Simulation summary

Q: What does r2SCAN+rVV10 give for HfO$_{2}$ (T phase, P42/nmc symmetry) (in-plane lattice fixed to the polar phase's (001) plane at -1% biaxial strain, most stable orientation of this phase) (remark: this method missed its lab check)?
A: The energy difference from the polar Pca2_1 film, E − E$_{film}$(Pca2_1) is 82.8 meV per formula unit.